DFT results

gaseous HfMeCl2⁻, singlet, anion of: dichloro(methyl)hafnium | ωB97X-D3(BJ) | Hirshfeld charge on Hf: 0.04 e | net Hirshfeld charge on the Me ligand: -0.34 e | Hirshfeld charge on each Cl atom: -0.34 e